First-principles data

hybrid DFT (HSE06) run on TaNbAsP (space group Cm) finished: calculated band gap = 0.0 eV
DFT (r2SCAN) run on NiSi₂ (nickel disilicide), (311) slab, t ≈ 15 Å, outermost Si atoms replaced with Ge finished: calculated band gap = 0.0 eV
hybrid DFT (HSE06) run on scheelite-type europium vanadate finished: calculated band gap = 3.1 eV
DFT (PBEsol) run on TiNbO4, (110) film, about 7 Å thick ({100} on the underlying tetragonal axes), with Se for the outermost O finished: calculated band gap = 0.0 eV
hybrid DFT (HSE06) run on K2MoOF5 (space group I4mm) finished: calculated band gap = 3.3 eV
hybrid DFT (HSE06) run on CrMo₂CN₂ (space group P6̄m2), (112̄0) surface plane, 5.6 Å thick finished: calculated band gap = 0.0 eV
HSE06+D3(BJ) run on Ga2SeS (space group Cm) finished: calculated band gap = 1.9 eV
hybrid DFT (HSE06) run on ZrW₂Cr₂MoN₆ (space group P312) finished: calculated band gap = 0.0 eV
r2SCAN+D4 run on Al2SiS (space group I-42d), (110) surface, 3.9 Å film finished: calculated band gap = 1.7 eV
rev-vdW-DF2 run on WReTe₄ (space group P1̄), two-dimensional structure, 1 ML finished: calculated band gap = 0.0 eV
SCAN+rVV10 run on WSnS4 (space group C2/m) finished: calculated band gap = 0.0 eV
DFT (r2SCAN) run on LiBa₂AlS₄ (space group P2₁/m), (001) surface plane, 15.6 Å thick finished: calculated band gap = 2.9 eV
SCAN run on PdBiSe (space group P2₁3) finished: calculated band gap = 0.0 eV [measured: band gap = 0 eV (a metal, no gap)]
HSEsol run on Ta₂Ni₃ (space group P4/nmm) finished: calculated band gap = 0.0 eV
DFT (r2SCAN) run on Sc₅Pt₄Zn (space group P4/mmm), (101) surface plane, 13.0 Å thick finished: calculated band gap = 0.0 eV
MVS run on ThNiSi (space group I4₁md) finished: calculated band gap = 0.0 eV
HISS run on Ti₅PtZn₂ (space group I4/mmm), (100) surface plane, 5.7 Å thick finished: calculated band gap = 0.0 eV
hybrid DFT (HSE06) run on YRh2Bi2 (space group Pmmn), (010) surface, 4.7 Å film finished: calculated band gap = 0.0 eV
hybrid DFT (HSE06) run on Ti₇Co₆ (space group R3̄m) finished: calculated band gap = 0.0 eV
HSE12s run on Ti₂Ta₃Si₄ (space group P2₁/c) finished: calculated band gap = 0.0 eV
r2SCAN+D3(BJ)+SOC run on La₄Ag₃AuSi₄ (space group Imm2) finished: calculated band gap = 0.0 eV
DFT (PBEsol) run on Ag₄Zn₂Ga₅ (space group C2/m), (110) surface plane, 8.7 Å thick finished: calculated band gap = 0.0 eV
PBEsol+SOC run on V₃Cr₃Pd₂ (space group R32) finished: calculated band gap = 0.0 eV
HSE12s run on Ni₃Pt (space group P6₃/mmc) (remark: doubtful: the cell isn't fully relaxed) finished: calculated band gap = 0.0 eV
GW (G0W0 from r2SCAN) run on BaSr₂Bi₂ (space group P3̄m1) finished: calculated band gap = 1.2 eV
HSE12 run on YRh₂Zn₂ (space group P4/mbm), (100) surface plane, 7.2 Å thick finished: calculated band gap = 0.0 eV
hybrid DFT (HSE06) run on ZrFeSb (space group P6₃mc) finished: calculated band gap = 0.0 eV
HSE12s run on Ta2NbMo8 (space group C2/m) finished: calculated band gap = 0.0 eV
hybrid DFT (HSE06) run on YTi2Rh3 (space group P4/mmm), (101) surface, 8.8 Å film finished: calculated band gap = 0.0 eV
vdW-DF-cx run on ScBN2 (space group P3m1), (11-20) surface, 6.1 Å film finished: calculated band gap = 1.4 eV
hybrid DFT (HSE06) run on Fe2PdAl2B2 (space group Cmmm), (100) surface, 5.8 Å film finished: calculated band gap = 0.0 eV
hybrid DFT (HSE06) run on WSi2C3 (space group Imm2), (010) surface, 19.1 Å film finished: calculated band gap = 0.0 eV